DFT results

compound; symmetry; method; result
NpPd₂Al₃; #191; DFT (PBE); "density 8.23 g/cm³; energy above competing phases 81 meV/atom; cohesive energy 4.38 eV/atom; states at Fermi level 0.96 per eV per atom"
Ti₃In; #223; DFT (r2SCAN); "density 5.94 g/cm³; energy above competing phases 15 meV/atom; cohesive energy 4.29 eV/atom; states at Fermi level 1.12 per eV per atom"
URuSb; P-62m; DFT (PBE); "density 12.22 g/cm³; energy above competing phases -9 meV/atom; cohesive energy 5.54 eV/atom; states at Fermi level 1.58 per eV per atom"
monoclinic double perovskite La₂MgHfO₆; -; DFT (r2SCAN); "density 7.28 g/cm³; energy above competing phases -3 meV/atom; cohesive energy 6.93 eV/atom"
Ni₁₂Si₅; #87; DFT (r2SCAN); "density 7.51 g/cm³; energy above competing phases 3 meV/atom; cohesive energy 5.14 eV/atom; states at Fermi level 0.41 per eV per atom"
KHgIn; #62; DFT (r2SCAN); "density 6.39 g/cm³; energy above competing phases 12 meV/atom; cohesive energy 1.50 eV/atom; states at Fermi level 0.29 per eV per atom"
ZrNiBe; Pnma; DFT (r2SCAN); "density 6.50 g/cm³; energy above competing phases 16 meV/atom; cohesive energy 5.10 eV/atom; states at Fermi level 0.65 per eV per atom"
Hf3Pt3Al2; P63/mcm; DFT (r2SCAN); "density 13.90 g/cm³; energy above competing phases 44 meV/atom; cohesive energy 6.51 eV/atom; states at Fermi level 0.42 per eV per atom"